Computed values

Within r2SCAN, the (112̄0) face of Ba₂Mg₁₇ (space group R3̄m) (terminated by a half-occupied layer of Mg over Ba₂Mg₅) is found to have a work function of 3.17 eV.

The (1 1 1) face of Heusler Cu₂ZrAl (space group Fm3̄m) (terminated by Zr over Cu) was studied in r2SCAN, where its work function equals 3.05 eV.

Within r2SCAN, the (0001) face of Mg₃Au (space group P6₃/mmc) (terminated by Mg over MgAu) is found to have a work function of 3.29 eV.

Within r2SCAN, the (1 0 1) face of La₃Ni₂As₂N₃ (space group I4/mmm) (terminated by As over Ni) is found to have a work function of 3.11 eV.

The (112̄0) face of Y₃NiAl₃Ge₂ (space group P6̄2m) (terminated by Al over 2 Y) was studied in r2SCAN, where its work function equals 2.82 eV.

Within r2SCAN, the (0 0 1) face of La₂MnAgAs₂O₂ (space group P4̄m2) (terminated by As over MnAg) is found to have a work function of 5.17 eV.

The (101̄1) face of Sc₄AgGaAl₂ (space group R3̄m) (terminated by Ag over Sc) was studied in r2SCAN, where its work function equals 3.69 eV.

The (1 0 0) face of AgGeSiP₃ (space group Cm) (terminated by P over Si) was studied in r2SCAN, where its work function equals 5.13 eV.

Within r2SCAN, the (0 0 1) face of Y₂Cu₃Ga₄Al (space group P4̄m2) (terminated by Cu over 2 Ga) is found to have a work function of 4.27 eV.

The (110) surface of Cu2MgGeTe4 (space group I-42m) (ending in MgGeTe2 over Te) was studied in r2SCAN+rVV10, where its work function equals 5.21 eV.

The (102) surface of NiPt3 (space group P4/mmm) (ending in Pt over NiPt) was studied in r2SCAN, where its work function equals 5.39 eV.

Within r2SCAN, the (0 0 1) face of LaMg₃Rh (space group P2₁/m) (terminated by Mg over 2 Mg) is found to have a work function of 3.66 eV.

Within r2SCAN, the (10-10) surface of Zr3CoNiIrAl3 (space group P-6) (ending in Al over Ir) is found to have a work function of 4.57 eV.

The (010) surface of MgZrZnIn (space group Pmmm) (ending in MgIn over ZrZn) was studied in r2SCAN, where its work function equals 3.88 eV.

The (011̄2) face of Mn₃Nb(PO₄)₆ (space group R3) (terminated by O (out of 3 O) over O) was studied in r2SCAN, where its work function equals 8.06 eV.

The (2 1 1) face of Y₄Si₃ (space group I4̄3d) (terminated by Y over Si) was studied in r2SCAN, where its work function equals 2.78 eV.

The (1 0 1) face of Sc₄Mg₃Ga (space group P4/mmm) (terminated by Sc over Mg) was studied in r2SCAN, where its work function equals 3.17 eV.

The (0 0 1) face of YTe₂ (space group P4/nmm) (terminated by a half-occupied layer of Te over Y) was studied in r2SCAN+rVV10, where its work function equals 5.75 eV.

The (100) surface of Ba2GaSn3 (space group Cm) (ending in half a plane of Ba over Sn) was studied in r2SCAN, where its work function equals 2.21 eV.

Within r2SCAN, the (1 3 1) face of Y₆C₃S₂ (space group C2/m) (terminated by 3 Y over C₃S₂) is found to have a work function of 2.62 eV.

Within r2SCAN, the (100) surface of LaPt2Ge2 (space group P21/c) (ending in Ge over 2 Pt) is found to have a work function of 4.84 eV.

Within r2SCAN, the (10-10) surface of Mg5Pd2 (space group P63/mmc) (ending in Mg over 2 Pd) is found to have a work function of 3.85 eV.

The (1 1 1) face of V₃Al₂C (space group P4₁32) (terminated by V₃C₃ over 3 V) was studied in r2SCAN, where its work function equals 4.33 eV.

The (0001) face of Co₅Ni (space group P6̄2m) (terminated by 3 Co over Co₂Ni) was studied in r2SCAN, where its work function equals 4.97 eV.

Within r2SCAN, the (110) surface of cubic Laves phase LuAl2 (space group Fd-3m) (ending in half a plane of Al over LuAl) is found to have a work function of 4.06 eV.

Within r2SCAN, the (111) surface of DyPd2Sn (space group Fm-3m) (ending in half a plane of Sn over Pd) is found to have a work function of 4.50 eV.

Within r2SCAN, the (0001) face of HoAgSn (space group P6₃mc) (terminated by a half-occupied layer of Ho over Ag) is found to have a work function of 2.32 eV.

Within r2SCAN, the (101̄0) face of Sr₉Sn₃O₂ (space group P3̄m1) (terminated by a half-occupied layer of Sr over SrSnO, 2 Sr and SrSn) is found to have a work function of 2.41 eV.

Within r2SCAN, the (001) surface of Sr13Al6Si8O (space group C2/m) (ending in SrO over Si) is found to have a work function of 2.49 eV.

Within r2SCAN, the (1 2 0) face of NbFeGe (space group Amm2) (terminated by Nb over Fe) is found to have a work function of 3.58 eV.

Within r2SCAN, the (0 0 1) face of Fe₂MnAl (space group I4mm) (terminated by 2 Fe over MnAl) is found to have a work function of 4.61 eV.

Within r2SCAN, the (101̄0) face of WCo₇ (space group P6̄m2) (terminated by 2 Co over 2 Co and WCo) is found to have a work function of 4.63 eV.